First-principles data

Al2O3 (amorphous, 7.2 surface OH per nm²), C atom (bonded to 3 H and Si; one of 3 alike) of intact adsorbed SiMe3(OMe), coverage 0.90 × 10¹⁴ cm⁻² / r2SCAN ΔSCF on r2SCAN+rVV10 geometries (remark: not checked against measurements; one small patch, and a learned potential made the glass; the surface is metastable, as it has a lower form) / core-level C 1s binding-energy shift (relative to C bonded to 3 H and Si in gaseous SiMe3(OMe)) 0.05 eV
bare Ru(0001), C atom (in C7H9; bonded to 3 C, and to Ru of the surface) of the adsorbed product of the step Ru(EtCp)2 → Ru(EtCp)* + EtCp*, coverage 0.99 per nm² / RPBE ΔSCF on r2SCAN+rVV10 geometries (remark: not checked against measurements; the product may have lower forms) / core-level C 1s binding-energy shift (relative to C bonded to 3 C and Ru in gaseous Ru(EtCp)2, after adding the adsorbate-free surface's work function) -0.38 eV
hydroxylated m-HfO2(-111) with 2.3 terminal OH, 2.3 bridging OH and 2.3 H2O per nm², C atom (in C4H12NSi; bonded to 2 H, N and C; C-N 1.50 Å, C-C 1.53 Å) of the adsorbed product of the step O-H* + SiH2(NEt2)2 → O-SiH2(NEt2)* + HNEt2, coverage 0.76 × 10¹⁴ cm⁻² / HSE06 ΔSCF on r2SCAN+rVV10 geometries (remark: not checked against measurements; the product may have lower forms) / core-level C 1s binding-energy shift (relative to C bonded to 2 H, N and C in gaseous SiH2(NEt2)2) -0.91 eV
dried amorphous SiO2, with strained, exposed Si and 1.4 free OH per nm², C atom (in C7H5CoO2; bonded to H, 2 C and Co; one of 5 alike) of reacted CoCp(CO)2 (inserted into a surface Si-O bond), coverage 0.69 per nm² / r2SCAN ΔSCF on r2SCAN+rVV10 geometries (remark: not checked against measurements; one small patch, and a learned potential made the glass; the surface is metastable, as it has a lower form; other products may be lower) / core-level C 1s binding-energy shift (relative to C bonded to H, 2 C and Co in gaseous CoCp(CO)2) 0.15 eV
(010) β-Ga2O3 hydroxylated to 5.8 bridging and 5.8 terminal OH/nm², C atom (in C2H6GaO; bonded to 3 H and O) of the adsorbed product of the step O-GaMe2* + N2O → O-GaMe(OMe)* + N2 (earlier: GaMe3 binds at O-H and loses Me as CH4), coverage 0.73 × 10¹⁴ cm⁻² / r2SCAN ΔSCF on r2SCAN+rVV10 geometries (remark: not checked against measurements; the product may have lower forms) / core-level C 1s binding-energy shift (relative to C bonded to 3 H and Ga in gaseous GaMe3) 1.77 eV / initial-state part of the C 1s shift (relative to C bonded to 3 H and Ga in gaseous GaMe3) 2.35 eV / final-state (screening) part of the C 1s shift (relative to C bonded to 3 H and Ga in gaseous GaMe3) -0.58 eV
Si3N4(0001) (β phase, NH2: 6.0 nm⁻², NH: 6.0 nm⁻²), C atom (in C3H12HfN3; bonded to 3 H and N) of the adsorbed product of the step N-Hf(NH2)(NEtMe)2* + NH3 → N-Hf(NH2)2(NEtMe)* + HNEtMe (earlier: Hf(NEtMe)4 binds at N-H and loses NEtMe as HNEtMe, then NH3 replaces the grafted group's NEtMe with NH2, releasing HNEtMe), coverage 0.67 × 10¹⁴ cm⁻² / PBEsol ΔSCF on r2SCAN+rVV10 geometries (remark: not checked against measurements; the product may have lower forms) / core-level C 1s binding-energy shift (relative to C bonded to 3 H and N in gaseous Hf(NEtMe)4, a mean over 4 such atoms) -1.32 eV
bare W(110) surface, C atom (bonded to 2 H and 2 C; C-C 1.52 Å) of intact adsorbed BuSH, coverage 0.88 × 10¹⁴ cm⁻² / r2SCAN ΔSCF on r2SCAN+rVV10 geometries (remark: not checked against measurements; at best metastable, as a reacted form is lower; the hole is probably overscreened in this small cell; a charge-transfer final state, so the main line may lie higher) / core-level C 1s binding-energy shift (relative to C bonded to 2 H and 2 C in gaseous BuSH, 1.52 and 1.53 Å from its heavy neighbours, after adding the adsorbate-free surface's work function) -0.73 eV / final-state (screening) part of the C 1s shift (relative to C bonded to 2 H and 2 C in gaseous BuSH, 1.52 and 1.53 Å from its heavy neighbours, after adding the adsorbate-free surface's work function) -1.66 eV
bare TiN(100) surface, C atom (bonded to 3 H and B, and to Ti of the surface; one of 2 alike) of intact adsorbed BMe3, coverage 0.86 × 10¹⁴ cm⁻² / PBEsol ΔSCF on r2SCAN+rVV10 geometries (remark: not checked against measurements; the hole is probably overscreened in this small cell) / core-level C 1s binding-energy shift (relative to C bonded to 3 H and B in gaseous BMe3, after adding the adsorbate-free surface's work function) -2.47 eV
Si(100)-(2×1), with one F on each dimer atom, C atom (bonded to 3 H and N; one of 10 alike) of intact adsorbed Ta(NMe2)5, coverage 0.85 per nm² / PBEsol ΔSCF on r2SCAN+rVV10 geometries (remark: not checked against measurements; at best metastable, as a reacted form is lower) / core-level C 1s binding-energy shift (relative to C bonded to 3 H and N in gaseous Ta(NMe2)5) 0.27 eV
bare Ir(111) surface, C atom (bonded to 3 H and C; one of 2 alike) of intact adsorbed HNEt2, coverage 0.98 × 10¹⁴ cm⁻² / PBEsol ΔSCF on r2SCAN+rVV10 geometries (remark: not checked against measurements) / core-level C 1s binding-energy shift (relative to C bonded to 3 H and C in gaseous HNEt2, after adding the adsorbate-free surface's work function) -0.52 eV
clean Ge(100)-p(2×2) with buckled dimers, C atom (bonded to O and 2 C, and to Ge of the surface) of intact adsorbed hexafluoroacetylacetone (enol), coverage 0.78 × 10¹⁴ cm⁻² / HSE06 ΔSCF on r2SCAN+rVV10 geometries (remark: not checked against measurements) / core-level C 1s binding-energy shift (relative to C bonded to O and 2 C in gaseous Hhfac, 1.31, 1.36 and 1.52 Å from its heavy neighbours) -3.57 eV
bare Co(0001) surface, C atom (bonded to 2 H and C, and to 2 Co of the surface) of intact adsorbed AlEt3, coverage 1.19 × 10¹⁴ cm⁻² / r2SCAN ΔSCF on r2SCAN+rVV10 geometries (remark: not checked against measurements; partly dissociated, with a bond stretched by over 18%; at best metastable, as a reacted form is lower) / core-level C 1s binding-energy shift (relative to C bonded to 2 H, C and Al in gaseous AlEt3, after adding the adsorbate-free surface's work function) -0.24 eV / initial-state part of the C 1s shift (relative to C bonded to 2 H, C and Al in gaseous AlEt3, after adding the adsorbate-free surface's work function) 2.79 eV / final-state (screening) part of the C 1s shift (relative to C bonded to 2 H, C and Al in gaseous AlEt3, after adding the adsorbate-free surface's work function) -3.03 eV